First-principles data

1. triclinic C₁₈H₂₀N₈O₂Pt (space group P1̄, triclinic): r2SCAN+rVV10 shifted to the HSE06 gap direct absorption onset at α = 1 μm⁻¹ 4.41 eV, theoretical absorption edge offset above E_g 0.66 eV, direct absorption onset at α = 10 μm⁻¹ 4.66 eV, direct absorption coefficient at 589 nm 0.00 per μm, limiting efficiency of a 0.5-micrometre-thick solar cell based on the direct absorption spectrum 0.0 %
2. LiCuCl4 (space group P21/c): r2SCAN+rVV10 shifted to the HSE06 gap theoretical absorption edge offset above E_g 0.17 eV, direct absorption onset at α = 10 μm⁻¹ 2.01 eV, direct absorption coefficient at 589 nm 17 per μm, limiting efficiency of a 0.5-micrometre-thick solar cell based on the direct absorption spectrum 25.4 %